DFT results

- wurtzite GaN, scandium-nitrogen pair (Sc_Ga–N_i), charge 0, spin 1/2, about C1 symmetry, nucleus: Ga with 4 N at 1.92 to 1.94 Å, 2.75 Å from the atom with the most spin: r2SCAN on HSE06 geometries (remark: the isotropic part lacks core polarization; in a test radical the isotropic part was over 25% off the all-electron value) ⁶⁹Ga isotropic hyperfine coupling 176 MHz, Ga-69 dipolar hyperfine constant A_dip (A∥ = A_iso + 2A_dip) 18.4 MHz
- beta-Ga2O3, beryllium-fluorine pair (BeGa–FO), charge +1, spin 1/2, on the Ga site with 4 O at a mean 1.84 Å and the O site with 3 Ga at a mean 1.91 Å, about C1 symmetry, nucleus: Ga with 4 O at 1.82 to 1.87 Å, 3.38 Å from the atom with the most spin: PBEsol on HSE06 geometries (remark: the isotropic part lacks core polarization) ⁶⁹Ga isotropic hyperfine coupling -27.5 MHz, Ga-69 dipolar hyperfine constant A_dip (A∥ = A_iso + 2A_dip) 0.74 MHz